interstitial O defect in the near-interface region of an amorphous Al2O3/bixbyite In2O3(001) stack, 2.7 Å into the amorphous Al2O3 from interface 2, bonded to 1 Al + 1 In + 1 O at charge +2, bonded to 3 Al at charge -2 by HISS (remark: one site in one model; a metastable level in HSE06; the defect moves or rebonds away from this site; not converged with the cell's size; its depth differs with its charge; the same calculation in HSE06 missed its lab check) => transition level above valence band of bixbyite In2O3 (-1/-2) 3.16 eV